Crystal & Symmetry & Functional & Shear modulus [GPa] & Young's modulus [GPa] \\
\hline
ScO (scandium(II) oxide) & Pmmn, #59 & r²SCAN & 59.1 & 155 \\